First-principles data

ωB97X-D3(BJ) gives the product complex for the gas-phase protonolysis reaction ZrHF3 + H2 → ZrH2F2 + HF (S = 0) a length of the Zr–F bond that is cleaved in the reaction of 2.46 Å, a Mayer bond order of the reaction's scissile Zr–F bond of 0.19, a length of the hydrogen–hydrogen bond that breaks during the reaction of 3.32 Å, a Mayer bond index of the scissile H–H bond of 0.00, a Zr-H bond distance (bond that forms during the reaction) of 1.85 Å and a Mayer bond order of the Zr–H bond formed in the reaction of 0.97.